Computed values

According to transition-state theory on r²SCAN+rVV10, the reaction [C6H13S]* + HfCl4 → Cl* + [C6H13S]HfCl3 at a full inhibitor layer of hexanethiol (bound by HexSH → C6H13S* + ½ H2; 6.1 per nm²) on clean (111) facet of Cu (in-plane cell area 1.48 nm², pressure of the gas 10 Pa) (remark: not checked against measurements; from a constrained structure, not a true saddle; with estimated vibrations) has a log10(ν / s⁻¹) of the reaction out of the adsorbed state at 250 °C of 12.7 and a decadic logarithm of the rate coefficient in s⁻¹ for reaction out of the adsorbed state at 250 °C of -18.7. According to harmonic transition-state theory on RPBE//rev-vdW-DF2, the reaction Al(C2H5)3* → Al(C2H5)2* + C2H5* on Al-terminated RuAl(100) precovered with 14.9 Al per nm² (1.07 nm² cell) (remark: an adsorbed state may be short-lived; the layer is metastable; no saddle, as the path falls straight to the products; may be too fast, as any rise to the separated fragments isn't counted) has a log10 of the forward rate coefficient in s⁻¹ at 200 °C of 12.5, a log10 of the forward rate coefficient in s⁻¹ at 300 °C of 12.5 and a log10 of the forward rate coefficient in s⁻¹ at 400 °C of 12.4. At the harmonic transition-state theory on rev-vdW-DF2 level, the reaction cyclo[CH2CH2CH2CHCHCH]* → chd* + H* on Ir(111) (chd: 1,3-cyclohexadiene) (remark: this method missed its lab check on barriers) shows a log10 of the forward rate coefficient in s⁻¹ at 200 °C of 7.5, a log10 of the forward rate coefficient in s⁻¹ at 300 °C of 8.5, a log10 of the forward rate coefficient in s⁻¹ at 400 °C of 9.1 and a log₁₀(k_−1/s⁻¹), reverse step, per site with θ = 1 for each reacting adsorbate, T = 300 °C of 5.7. At the PBE0-D3(BJ)//ωB97X-D3(BJ) level, the gas-phase reaction e + RuI2(CO)2 → CO⁺ + RuI2(CO) + 2e (remark: not checked against measurements) shows a thermodynamic energy threshold E_thr at 0 K of 15.86 eV. According to ωB97M-V//ωB97X-D3(BJ), the gas-phase dissociative electron attachment e⁻ + HfCl3(NEt2) → HfCl3 + NEt2⁻ (remark: not checked against measurements) has a thermodynamic energy threshold E_thr at 0 K of 3.56 eV. According to HSE06 + one-dimensional multiphonon theory, Ag replacing Ga (Ag_{Ga}) in monoclinic ZnGaInO4 (P2/m, No. 10) (ordered-cation model, N↑ − N↓ equivalent to 1 μB at q = +1 and 0 μB at q = 0) (remark: other routes probably dominate; such values missed their lab check badly, and real capture can be far faster) has a direct MPE hole capture cross section at 300 K (initial charge 0) of 3.3e-18 cm², a direct MPE hole capture cross section at 150 K (initial charge 0) of 1.5e-18 cm², a direct MPE hole capture cross section at 450 K (initial charge 0) of 4.6e-18 cm², a direct multiphonon rate coefficient for hole capture at T = 300 K into the defect with initial charge q = 0 of 2.7e-11 cm³/s and a thermal activation energy of σp near 300 K, hole capture by the defect in charge state 0 of 0.03 eV. According to r²SCAN on r²SCAN+rVV10 geometries, an S atom (in CH3O3S; bonded to 3 O and C) of reacted MeSO3H (split into CH3O3S (on Hf) and H (on O)) on amorphous HfO2 with 6.7 OH groups/nm² (0.84 nm⁻² coverage) (remark: one small patch, and a learned potential made the glass; other products may be lower) has a Q_Bader of S (ground state) of 3.25 e, a S Bader charge (core-hole state, incl. hole charge) of 2.41 e and a screening electrons gained by the adsorbate with the core hole (Bader count, which overstates charge transfer) of 0.14. At the HSE06 on r²SCAN geometries level, an O atom (bonded to 2 In and 1 Ga; to 2 In and 2 Ga without the defect; 2.58 Å from the defect) at an O vacancy holding one H (charge -1; as H on metal; the missing O was bonded to 1 In, 1 Ga and 2 Zn; nearest metals Ga at 1.5 Å, In at 1.9 Å, Zn at 2.2 Å, In at 3.0 Å and In at 3.6 Å) in amorphous InGaZnO_x (In/Ga/Zn molar ratio 2/1/2) (remark: such values missed their lab check; a learned potential made the glass; metals trap two of the electrons, and in HSE06 such forms are almost never as stable as charge +1) shows a C_Q (e²qQ/h) of ¹⁷O of 4.63 MHz. At the r²SCAN+rVV10//rev-vdW-DF2 level, the reaction cyclo[CH(SiI)CHCHCHCH]* → (Cp)* + SiI* on Si-terminated TiSi(210) (axes b < c < a) (remark: not checked against measurements) shows a reaction energy at infinite separation of the adsorbed species of -0.12 eV. According to scalar-relativistic r²SCAN, an isolated pair of neutral F and La atoms (lowest electronic state found, the interaction energy over the bare nuclei's repulsion) (remark: not checked against measurements) has a screening function χ at an internuclear separation of 0.6 Å of 0.0444 and a screening function χ at an internuclear separation of 0.7 Å of 0.0316. According to PBEsol on r²SCAN geometries, 1/3[-12-10](10-10) slip in hexagonal Ti (P63/mmc, No. 194) (biaxially stretched by 2% in the plane) (remark: not checked against measurements) has a γ_usf with in-plane atomic positions held fixed and relaxation along the plane normal of 373 mJ/m². At the PBEsol + a wind-force scattering model level, the exchange of a host Al atom with a neighboring Al vacancy in cubic LiAl3 (Pm-3m, No. 221) (jump vector (0, 0.5, 0.5) in fractional coordinates, jump length 2.83 Å) (remark: the same calculation in r2SCAN missed its lab check) shows a wind effective charge–resistivity product K for current along the hop direction (negative if the atom is pushed with the electrons) of -126 micro-ohm cm. According to PBE0-D3(BJ)//ωB97X-D3(BJ), the gas-phase dissociative ionization e⁻ + Ga(SiMe3)Cl2 → GaCl2⁺ + SiMe3 + 2 e⁻ (remark: not checked against measurements) has a thermodynamic energy threshold E_thr at 0 K of 11.23 eV. At the rev-vdW-DF2 level, the platinum (111) surface with adsorbed SiF (1.29 nm² of surface per periodic cell) (remark: the surface itself rearranges) shows a work function at a coverage of 7.0 per nm² of 6.29 eV and a mean net charge per adsorbate from Bader analysis, coverage 7.0 per nm² of 1.30 e. According to r²SCAN, 1/3[-1100](0001) slip in hexagonal SiC (P63mc, No. 186) (4H polytype, glide set, 2% biaxial compressive strain in-plane) has a magnitude of the slip vector of 1.741 angstrom. At the PBEsol level, the band of the Al-N stretch of N bonded to Al and two C (mixed with the motion of the slab's own bonds; one mode per cell) at the reacting site after the step SiMe3(NMe2) → SiMe3* + NMe2* on adsorbate-free α-Al2O3(0001) (cell covering 1.4 square nanometres) (remark: not checked against measurements; the product may have lower forms; rough, from few k-points) shows an IR intensity per cell summed over both in-plane directions of 45 km/mol. At the r²SCAN+rVV10 level, Al+Nb co-substituted HfO2 with the tetragonal P42/nmc structure (cation-site fractions: 6.25% Al, 6.25% Nb) (unstressed, disorder represented by a single Hf28Al2Nb2O64 quasirandom cell) (remark: the tetragonal cell is distorted, and is tetragonal only on average) shows an effective CN of Al of 4.0, a d_mean(Al), bond length of 1.800 angstrom, an effective CN of Hf of 6.3, a d_mean(Hf), bond length of 2.115 angstrom, an effective CN of Nb of 6.0 and a d_mean(Nb), bond length of 2.019 angstrom. According to rev-vdW-DF2, I substituting for S in free-standing monolayer 2H-MoS2 (remark: not checked against measurements) has a neutral-defect formation energy with μ_I from solid I and μ_S from α-S of 2.36 eV. At the scalar-relativistic r²SCAN level, an isolated neutral Ni–Zn atom pair (for the lowest-energy unrestricted determinant found) shows a 2M_S at R = 0.6 Å of 0.00, a 2M_S at R = 0.7 Å of 2, a 2M_S at R = 0.8 Å of 2, a 2M_S at R = 0.9 Å of 2, a 2M_S at R = 1 Å of 2 and a 2M_S at R = 1.4 Å of 0.00. According to CCSD(T)//ωB97X-D3(BJ), the gas-phase dissociative ionization e⁻ + RuMeCl2 → RuMeCl⁺ + Cl + 2 e⁻ (remark: not checked against measurements) has a thermodynamic energy threshold E_thr at 0 K of 11.83 eV. At the transition-state theory on rev-vdW-DF2//r²SCAN+rVV10 level, the reaction SiH2Cl* → SiH2* + Cl* (decomposition of an adsorbed fragment; the group's Cl moves to a surface Si atom that is three or more bonds from its site, and its Si atom bonds to a surface Si atom that is two bonds from its site) at the two atoms of one dimer (Si-SiH2Cl and Si-Cl) on otherwise clean Si(001)-2×1 (2.36 nm² cell) (remark: r2SCAN+rVV10 missed its lab check on barriers; a state with two lone dangling bonds may have a lower, spin-polarized form) shows a lg(k/s⁻¹) at 400 °C of 7.7, a lg(k/s⁻¹) at 600 °C of 8.6, a lg(k/s⁻¹) at 800 °C of 9.2 and a lg(k/s⁻¹) at 1000 °C of 9.6. According to r²SCAN + Boltzmann transport with electron-phonon scattering, tetragonal Ag2Lu (I4/mmm, No. 139) (remark: this method missed its lab check) has an a-axis phonon-limited resistivity at 295 K of 7.60 micro-ohm cm, an electron-phonon resistivity at 295 K along [001] of 7.40 micro-ohm cm, a resistivity due to phonon scattering at T = 295 K (1/σ_avg, with σ averaged over directions) of 7.53 micro-ohm cm and an EMFP at 295 K (ρλ product / phonon-limited resistivity) of 21.3 nm. According to HISS, an O vacancy near the interface of amorphous Al2O3 on amorphous SiO2 (0.5 Å into the amorphous Al2O3 from interface 2, at a site bonded to 3 Al) (remark: one site in one model; a metastable level in HSE06; includes a wider rearrangement of the stack; not converged with the cell's size; the same calculation in HSE06 missed its lab check) has a trap energy ET − EV for the +1/0 transition, with respect to the a-Al2O3 valence band of 3.65 eV. At the r²SCAN level, InP (F-43m) with Mg on 6.25% of the In sites (1.2×10²¹ cm⁻³) (periodic array of neutral dopants, at the undoped r2SCAN+rVV10 lattice, no spin-orbit coupling) (remark: not checked against measurements) shows an E_VBM − EF of the pure host at equal hole concentration with a homogeneous compensating background charge of 0.271 eV. At the B3LYP-D4/C-PCM with 12 explicit outer waters level, aqueous [Cu(C6H4O2)(OH)(H2O)]⁻ (square planar, doublet, ligand bound by 2 phenolic O; ligand, in any protonation state: catecholate) shows a mean bond length from Cu to the ligand's phenolic O of 1.956 Å, an average Cu–O(hydroxide) bond length of 1.927 angstrom, a mean bond length ⟨Cu–Ow⟩ of 2.021 angstrom, a no. of H-bonds donated to outer H₂O of 3 and a number of HOH···solute hydrogen bonds from the outer waters of 6. At the HSE06 ΔSCF level, an O atom (bonded to 3 Al at 1.79 to 1.81 Å; 2.5 Å from the defect's centre; 2.6 Å into the amorphous Al2O3 from the interface) at an O vacancy (charge +2; 3.3 Å into the amorphous Al2O3 from the interface) in a stack of Al2O3/cation-terminated In0.5Ga0.5As(001) (remark: atoms' shifts narrowly missed their lab check; one small model of the interface; the alloy is an ordered stand-in) shows an O 1s core-electron binding energy shift (ΔCEBE), zeroed at the interior average of the amorphous Al2O3 film without the defect of 1.31 eV. According to transition-state theory on r²SCAN+rVV10 with PBEsol's prefactor, a single Ru adatom at an A step (with a square microfacet) of Ru(0001) (remark: this method missed its lab check on barriers; the program warned about an electronic state; the slab's magnetism may be an artefact) has a rate constant k(25 °C) per path for terrace hops of 15000 s⁻¹, a rate constant k(100 °C) per path for terrace hops of 700000 s⁻¹, a rate constant k(250 °C) per path for terrace hops of 5.8e+07 s⁻¹ and a rate constant k(400 °C) per path for terrace hops of 6.8e+08 s⁻¹. At the detailed balance with unit sticking on optB88-vdW//rev-vdW-DF2 level, SiH3N(C(CH3)(NCH(CH3)2))(CH(CH3)2)/CoSi2(110) (Co/Si-terminated) (remark: the same calculation in rev-vdW-DF2 missed its lab check on binding energies; some starts fell apart, so it may be short-lived) shows a log10(kd/s⁻¹) for desorption at 200 °C of 9.1, a log10(kd/s⁻¹) for desorption at 300 °C of 10.6 and a log10(kd/s⁻¹) for desorption at 400 °C of 11.7. According to TASK, L12 InAg3 (remark: not checked against measurements) has a total Fermi surface area, summed over both spins of 33.7 Å⁻², a mean Fermi velocity vF of 14.7 ×10⁵ m/s and a DOS at EF of 0.272 states/(eV atom). According to r²SCAN, Si-terminated MnP-type PtSi(100) with a flat, clean surface (cut with its top layer 0.81 Å above the next (Si) layer, primitive surface cell) (remark: not checked against measurements) has an interband reflection fraction for electrons of 0.16. At the PBEsol level, Ag at the Σ7 (321)[-111] symmetric tilt grain boundary in bcc Mo (solute coverage of one atom per 0.93 nm²) (remark: the same calculation in r2SCAN missed its lab check) shows a min E_seg vs. substitutional solute in bulk Mo (E_seg < 0: segregation favored) of -0.76 eV. At the r²SCAN level, a Zn substitutional (Zn_{Ge}) in Ge (at the measured lattice, charge -2, atom: Ge with 1 Zn at 2.38 Å and 3 Ge at 2.44 Å, 2.4 Å from the defect) shows a QTAIM atomic charge of Ge in the ground state of -0.05 e and a Ge Bader charge variation ΔQ with respect to the perfect lattice of -0.05 e.